Simulation summary

Calculations on As2 F13 Fe1 H3 O1 in Pnma with r2SCAN+U+rVV10 yield a formation energy from the elements of -2.12 eV atom⁻¹.
Calculations on As2 In1 Tl1 in Cmmm with r2SCAN+rVV10 yield a formation energy from the elements of -0.06 eV atom⁻¹.
With r2SCAN+rVV10, we obtain for Nb2Ni3P4 in Cmce a formation energy from the elements of -0.54 eV atom⁻¹.
Calculations on C4 Co1 in Fmmm with r2SCAN+rVV10 yield a formation energy from the elements of 0.28 eV atom⁻¹.
Calculations on Ba1 Gd2 K2 O5 in R3m with DFT-r2SCAN yield a formation energy from the elements of -2.83 eV atom⁻¹.
Calculations on As2 Pt1 Y2 in P6_3/mmc with DFT-r2SCAN yield a formation energy from the elements of -1.54 eV atom⁻¹.
Calculations on Al2 Cr1 in Cmcm with DFT-r2SCAN yield a formation energy from the elements of -0.13 eV atom⁻¹.
With DFT-r2SCAN, we obtain for H1 Ni4 Pd6 in Cmmm a formation energy from the elements of 0.02 eV atom⁻¹.